Computed values

## tetragonal SrCuAuGe₂ (I4̄m2)
DFT-r2SCAN results
principal component of the electric field gradient at the strontium site: 0.14 ×10²¹ V/m²
η_Q(Sr): 0.00
magnitude of the Sr quadrupole coupling constant: 1.06 MHz
max. NQR freq. (Sr): 0.177 MHz
principal component of the electric field gradient at the copper site: -0.22 ×10²¹ V/m²
η_Q(Cu): 0.00